First-principles data

ωB97M-V//r²SCAN+rVV10 predicts that the reaction O-H* + HfCp(NMe2)3 → O-Hf(NMe2)3* + CpH (HfCp(NMe2)3 = (cyclopentadienyl)tris(dimethylamido)hafnium) on amorphous SiO2 with 4.1 OH per nm² (1.45 nm² cell) (remark: not checked against measurements; includes a surface proton's move; one patch of a glass that a learned potential made; the slab has a lower form) has a reaction energy (from the separated reactants to the adsorbed products) of -1.21 eV, a reaction energy (from the separated reactants to the separated products) of -0.73 eV and a desorption energy of the gaseous product of 0.48 eV.

rev-vdW-DF2 predicts that the reaction Ru(CO)* → Ru* + CO* on Ru/Si-terminated CsCl-type RuSi(110) (remark: this method puts whole depositions too far uphill) has a reaction energy (each species adsorbed separately) of 0.25 eV.

optB88-vdW//rev-vdW-DF2 gives formation of cyclo[C(C)CCHCHCH]* and H* from cyclo[C(CH)CCHCHCH]* on the Al₃Sc(111) facet with Al/Sc termination (remark: not checked against measurements) a reaction energy (each species adsorbed separately) of 0.47 eV.

RPBE//rev-vdW-DF2 predicts that the reaction SiHF* → SiF* + H* on Mo(110) (remark: not checked against measurements) has a reaction energy (each species adsorbed separately) of -0.43 eV.

rev-vdW-DF2 predicts that the reaction Ru(dmbd)(CO)2* → Ru(dmbd)(CO)* + CO* on Ru(10-11) (dmbd: 2,3-dimethylbutadiene) (remark: this method puts whole depositions too far uphill) has a reaction energy (each species adsorbed separately) of -0.43 eV.

rev-vdW-DF2//r²SCAN+rVV10 gives the reaction O-H* + O-ZrCl3* → (O)2ZrCl2* + HCl (later ligand exchange; following O-H* + ZrCl4 → O-ZrCl3* + HCl; the grafted Zr is bonded to one O and two OH of the surface) on hydroxylated α-Al₂O₃(0001) surface (15.3 bridging OH nm⁻²) (slab model with a 1.37 nm² lateral cell) (remark: not checked against measurements; other bonds change too) a reaction energy (to the separated products) of 1.87 eV, a reaction energy (to the adsorbed products, before desorption) of 1.13 eV and a desorption energy of the gaseous product of 0.73 eV.

RPBE//rev-vdW-DF2 gives the reaction SiF₂I₂(a) → SiF₂I(a) + I(a) on IrSi(011), Si termination, b < a < c axis convention (remark: not checked against measurements) a reaction energy (each species adsorbed separately) of -1.81 eV.

PBE0-D3(BJ) on r²SCAN+rVV10 geometries predicts that the reaction Na-O + H2O → Na-OH + H-O of one molecule with one Na-O bond in amorphous Na2Si2O5 (at one 2.2 Å bond picked for a low transition state and for a low product, with the attacked Na bonded to 3 O, and the leaving O to 1 Si and 2 Na at angles of 87° and 145° to the bond) (remark: the same calculation in r2SCAN+rVV10 missed its lab check on reaction energies; a learned potential made the glass; other bonds change too; the search is unsure in glasses with a metal; the product is barely a minimum) has a reaction energy (from the free gas and the empty glass, negative if favourable) of -0.97 eV.

RPBE//r²SCAN+rVV10 predicts that the etch step F(g) → F (on the site's own Si), with none of the surface's bonds parted (the first reaction of F• near the Si-Si back bond of (*Si)3SiF) on Si(111), with one F on each top Si atom (1.15 nm² cell) (remark: not checked against measurements; its electronic state is in doubt) has a reaction energy (from the separated reactants to the product) of -3.18 eV.

rev-vdW-DF2 gives the reaction Si2H6* → 2 SiH3* on Si-terminated ZrSi2(021) (axes c < a < b) (remark: not checked against measurements; a pose with a barely broken bond is lower) a reaction energy (each species adsorbed separately) of -1.85 eV.

RPBE//rev-vdW-DF2 predicts that *CH₂NCH → *CHNCH + *H on t-MoSi₂(112) (tetragonal phase, Si-terminated) (remark: not checked against measurements; the surface itself rearranges) has a reaction energy (each species adsorbed separately) of 0.52 eV.

rev-vdW-DF2 predicts that WF₆* + Si* -> WF₅* + SiF* on W (110) (remark: this method puts whole depositions too far uphill; an adsorbed state has a lower form, perhaps behind a barrier) has a reaction energy (each species adsorbed separately) of -2.30 eV.

RPBE//rev-vdW-DF2 predicts that the elementary step PtCl* + H* → HCl* + Pt* on PtSi(011) with Si termination (axis order b < a < c) (remark: this method puts whole depositions too far uphill) has a reaction energy (each species adsorbed separately) of 1.90 eV.

rev-vdW-DF2 gives the reaction C2H6* → C2H5* + H* on Rh(211) (remark: not checked against measurements) a reaction energy (each species adsorbed separately) of -0.29 eV.

RPBE//r²SCAN+rVV10 gives the etch step *IrBr2 + *Br → IrBr3(g) (the Ir is an adatom, and takes Br from the terrace) on Ir(111) with its terrace covered by 3.9 Br per nm² (periodic surface cell, 1.02 nm² in area) (remark: not checked against measurements; a structure isn't fully relaxed) a reaction energy (to the adsorbed product in its lowest form found) of 0.29 eV.

RPBE//rev-vdW-DF2 gives bond scission in SiICH₃* yielding SiCH₃* + I* on Si-terminated TiSi(210) (axes chosen so that b < c < a) (remark: not checked against measurements) a reaction energy (each species adsorbed separately) of 0.38 eV.